DFT results

| crystal | space group | functional | elastic tensor component C46 [GPa] |
|---|---|---|---|
| BaNi2Sb2 | C2/m | DFT-r2SCAN | 15.0 |